Computed values

Formula & Symmetry & Functional & Calculated direct band gap [eV] & Calculated E$_g$ (with SOC) [eV] & Calculated E$_g$^dir (with SOC) [eV] \\
\hline
Cs$_2$IrO$_6$Rb & Fm$\bar{3}$m & HSE06 & 1.57 & 1.49 & 1.51 \\